r²SCAN+rVV10 gives GaN(0001), with NH2 on three in four of the top Ga atoms and NH3 on the rest, after adsorbing 5.7 HCl per nm² (1.05 nm² cell) (remark: a rebuilt layer, which a real surface needn't reach; the polar slab has an unscreened field) a shift of the vacuum level from the unmodified surface (against the potential deep in the slab) of 1.26 eV.